Ba2CrO6Ta [Fm-3m], for T = 600 K / r²SCAN+U / median free path (heat carriers): 25 nm / median speed (heat carriers): 3.0 km/s / median lifetime (heat carriers): 7.9 ps
ZnGaON [Pmc21], at 300 K / r²SCAN / lattice thermal conductivity (a): 43 W/(m K) / lattice thermal conductivity (b): 32 W/(m K) / lattice thermal conductivity (c): 39 W/(m K)